Ti3Zn2Al2 (space group Cmmm); r2SCAN, for the best-conducting or the mean polarisation (remark: above a zero of ε1 at 2.03 eV that is too damped to count); Epl of the lowest plasmon mode (best-conducting or average polarization): 16.29 eV